Calculated properties

tetragonal La<sub>4</sub>RhZn<sub>3</sub> in P4/mmm was studied in DFT-r2SCAN, where its real part of the dielectric function at 633 nm equals -2.3 and its dielectric loss factor ε″ at 633 nm wavelength equals 19.
tetragonal AsLaNi in I4<sub>1</sub>md was studied in DFT-r2SCAN, where its real part of the dielectric function at 633 nm equals 2.9 and its dielectric loss factor ε″ at 633 nm wavelength equals 15.
cubic TiW in Fd-3m was studied in DFT-r2SCAN, where its real part of the dielectric function at 633 nm equals -0.02 and its dielectric loss factor ε″ at 633 nm wavelength equals 19.
monoclinic Ga<sub>3</sub>RuSr in C2/m was studied in DFT-r2SCAN, where its real part of the dielectric function at 633 nm equals 13 and its dielectric loss factor ε″ at 633 nm wavelength equals 21.